First-principles data

Formula, System, Method, Remark, d_min(I_ads–Cu_surf) [Å], Longest I–Cu(surf) bond length [Å], Height above the topmost non-hydrogen atom of the adsorbate-free surface [Å]
bare Cu(111) slab, "I atom (bonded to 3 Cu of the surface; one of 2 alike) of reacted I2 (split into 2 × I (on Cu)), coverage 1.14 per nm²", r2SCAN+rVV10, other products may be lower, 2.65, 2.66, 2.2